{"formula": "NbN (niobium nitride)", "sg": "No. 187", "case": "Be diffusion by exchange with a vacancy, substituting for Nb, as a complex with a vacant Nb site", "xc": "optB86b-vdW on r²SCAN geometries", "remark": "the same calculation in r2SCAN missed its lab check", "E_a for diffusion at constant c_v [eV]": 1.55}
{"formula": "V2N (vanadium nitride)", "sg": "No. 162", "case": "Mg diffusion by exchange with a vacancy, substituting for V, as a complex with a vacant V site", "xc": "PBEsol on r²SCAN geometries", "remark": "the same calculation in r2SCAN missed its lab check", "E_a for diffusion at constant c_v [eV]": 2.58}
{"formula": "NbAl3", "sg": "I4/mmm", "case": "Ta migration by the vacancy mechanism, on Al's site, paired with a vacancy of Al", "xc": "DFT-r2SCAN", "remark": "this method missed its lab check; an upper bound", "E_a for diffusion at constant c_v [eV]": 0.98}
{"formula": "TaN (tantalum nitride)", "sg": "No. 189", "case": "Li diffusion by exchange with a vacancy, substituting for Ta, as a complex with a vacant Ta site", "xc": "RPBE on r²SCAN geometries", "remark": "the same calculation in r2SCAN missed its lab check; may not be converged with the cell's size; a structure wasn't relaxed in its final electronic state", "E_a for diffusion at constant c_v [eV]": 4.32}
{"formula": "WC", "sg": "P-6m2", "case": "Sb migration by the vacancy mechanism, on C's site, paired with a vacancy of C", "xc": "PBEsol on r²SCAN geometries", "remark": "the same calculation in r2SCAN missed its lab check", "E_a for diffusion at constant c_v [eV]": 3.76}
{"formula": "RuSi (ruthenium silicide)", "sg": "No. 221", "case": "Pd diffusion by exchange with a vacancy, substituting for Ru, as a complex with a vacant Ru site", "xc": "optB86b-vdW on r²SCAN geometries", "remark": "the same calculation in r2SCAN missed its lab check; may not be converged with the cell's size; an upper bound", "E_a for diffusion at constant c_v [eV]": 3.34}
{"formula": "Ru2Al3", "sg": "I4/mmm", "case": "Mo migration by the vacancy mechanism, on Al's site, paired with a vacancy of Al", "xc": "DFT-r2SCAN", "remark": "this method missed its lab check", "E_a for diffusion at constant c_v [eV]": 0.95}